First-principles data

HgBiAs (R3m) was studied in r2SCAN, from the optical spectrum, where its Drude plasma energy ħω_p equals 2.26 eV.
AlPtSc₄ (F4̄3m) (compare: mixture) was studied in LDA, where its LDA equilibrium volume equals 19.99 Å^3/atom, its energy of formation ΔEf (DFT-LDA) equals -0.659 eV per atom and its largest magnetic moment on any atom from DFT-LDA equals 0.00 Bohr magnetons.